crystal & symmetry & method & result \\
\hline
Fe-Ni-Zn compound Fe$_3$Ni$_4$Zn & P4/mmm & r²SCAN & D$_{calc}$ 8.56 g/cm^3; formation energy ΔE$_{cp}$ relative to the most competing phases 27 meV/atom; cohesive energy 4.38 eV atom⁻¹; density of states at the Fermi level 0.52 per eV per atom \\
silver niobium sulfide (Ag$_2$Nb$_2$S$_5$) & Pnma & r2SCAN+rVV10 & D$_{calc}$ 5.16 g/cm^3; formation energy ΔE$_{cp}$ relative to the most competing phases 36 meV/atom; cohesive energy 4.76 eV atom⁻¹ \\
Rh-Al-Bi compound Rh$_2$Al$_2$Bi & P2$_1$/m & r2SCAN+rVV10 & D$_{calc}$ 8.93 g/cm^3; formation energy ΔE$_{cp}$ relative to the most competing phases 37 meV/atom; cohesive energy 5.22 eV atom⁻¹; density of states at the Fermi level 0.25 per eV per atom \\
bismuth iron oxide (BiFe$_2$O$_5$) & Pbam & r2SCAN+U & incompressibility 111 GPa \\